Simulation summary

According to PBEsol, a neutral missing F atom (v(F)) in rhombohedral chromium(III) fluoride in R-3c (supercell size: 32 atoms) has a net spin magnetization integrated over the cell of 25 μ_B and a max. atomic spin moment ms of 2.604 μ_B. At the PBE level, Cd on the Tl site (Cd(Tl)) in hexagonal TlSr2AsI2 in P-6m2 (at a (0001) biaxial strain of +0.75% (ordered structure's axes), site fraction 1/4) (remark: doubtful: the moment doesn't fit the electron count, so bands are partly filled on this k-mesh) shows a net spin magnetization integrated over the cell of 0.778 μ_B and a max. atomic spin moment ms of 0.126 μ_B. According to LDA, In substituting for Ba in Ba2ZrSnO6 in P4/mmm (12.5% In) has a net spin magnetization integrated over the cell of 1 μ_B. According to PBE+D3(BJ), a neutral missing Sr atom (v(Sr)) in rock-salt strontium oxide (supercell size: 32 atoms) has a net spin magnetization integrated over the cell of 1.998 μ_B and a max. atomic spin moment ms of 0.197 μ_B.